{"compound": "cubic diamond (carbon)", "system": "Be substitutional, charge +1, spin 3/2, about Td symmetry, nucleus: C with 4 C at 1.53 to 1.55 Å, 3.9 Å from the atom with the most spin, mean of 12 alike", "method": "HSE06", "isotropic ¹³C hyperfine coupling a [MHz]": 4.47, "axial ¹³C hyperfine coupling b (A∥ = a + 2b) [MHz]": 1.82, "net spin on the atom (in its Voronoi cell) [electrons]": 0.038, "net s spin on the atom (in its PAW sphere) [electrons]": 0.003, "net p spin on the atom (in its PAW sphere) [electrons]": 0.028}
{"compound": "4H-silicon carbide", "system": "defect pair of a substitutional B impurity at the Si site and a C antisite on the Si site, 4H polytype, charge 0, spin 1/2, on the quasi-cubic site of Si and the quasi-cubic site of Si, about C1 symmetry, nucleus: C with 1 C at 1.57 Å and 2 Si at 1.90 to 1.92 Å, with the most spin", "method": "PBEsol on HSE06 geometries", "isotropic ¹³C hyperfine coupling a [MHz]": 66.4, "axial ¹³C hyperfine coupling b (A∥ = a + 2b) [MHz]": 51.8, "net spin on the atom (in its Voronoi cell) [electrons]": 0.567}